{"formula": "In4PAsSb2", "sg": "C2", "xc": "HSE06 hybrid DFT", "remark": "doubtful: it includes the strain energy of another functional's geometry", "energy per atom referenced to the P-4m2 atomic arrangement [meV per atom]": -6.298}
{"formula": "Ga3BP4", "sg": "P-4m2", "case": "chemically ordered, Pmm2", "xc": "r2SCAN meta-GGA", "energy per atom referenced to the P-4m2 atomic arrangement [meV per atom]": -0.003}
{"formula": "HgCdSeTe", "sg": "Pmm2", "case": "Pmm2-ordered, unlike-pair fraction 67%", "xc": "SOGGA", "energy per atom referenced to the P-4m2 atomic arrangement [meV per atom]": 2.868}
{"formula": "ordered In0.75Ga0.25Sb", "sg": "I-42m", "xc": "r2SCAN meta-GGA", "energy per atom referenced to the P-4m2 atomic arrangement [meV per atom]": -4.585}
{"formula": "Hg4SSe2Te", "sg": "Pmm2", "xc": "DFT (PBEsol)", "energy per atom referenced to the P-4m2 atomic arrangement [meV per atom]": 1.663}
{"formula": "Ir3NiSi2", "sg": "Ibam", "xc": "LAK", "remark": "doubtful: it includes the strain energy of another functional's geometry", "energy per atom referenced to the P-4m2 atomic arrangement [meV per atom]": 15.20}
{"formula": "ordered Cs0.5K1.5S", "sg": "I-42d", "xc": "vdW-DF-C09", "remark": "doubtful: it includes the strain energy of another functional's geometry", "energy per atom referenced to the P-4m2 atomic arrangement [meV per atom]": -3.508}
{"formula": "NiSiP2", "sg": "Ima2", "xc": "BEEF-vdW", "remark": "doubtful: it includes the strain energy of another functional's geometry", "energy per atom referenced to the P-4m2 atomic arrangement [meV per atom]": 40.56}
{"formula": "AgGaTe2", "sg": "F-43m", "xc": "DFT (PBEsol)", "energy per atom referenced to the P-4m2 atomic arrangement [meV per atom]": 64.96}
{"formula": "ordered Cs1.5Rb0.5Se", "sg": "I-42d", "xc": "DFT-LDA", "remark": "doubtful: it includes the strain energy of another functional's geometry", "energy per atom referenced to the P-4m2 atomic arrangement [meV per atom]": -1.627}
{"formula": "Mn2IrCo2PdAl2", "sg": "Pmmm", "xc": "r2SCAN meta-GGA", "remark": "doubtful: it includes the strain energy of another functional's geometry", "energy per atom referenced to the P-4m2 atomic arrangement [meV per atom]": 31.41}
{"formula": "NbMoCu2Al4", "sg": "C2", "xc": "DFT-LDA", "remark": "doubtful: it includes the strain energy of another functional's geometry", "energy per atom referenced to the P-4m2 atomic arrangement [meV per atom]": -4.660}